Calculated properties

formula	method	shortest distance across [Å]	interface dipole [eV]
film of LaSb(100) (Fm-3m) on Y₂SiO₅(10-1) (C2/c)	r²SCAN+rVV10	2.41	0.416
film of TiSi₂(010) (Fddd) on CaMg₂As₂(10-11) (P-3m1), lattice match 2	r²SCAN+rVV10	2.47	1.60
film of Ag(111) (Fm-3m) on ZnO(11-20) (P6₃mc)	r²SCAN+rVV10	2.35	-0.504
film of CuSe₂(010) (Pnnm) on Cu₂ZnGeSe₄(103) (I-42m)	r²SCAN+rVV10	2.34	0.224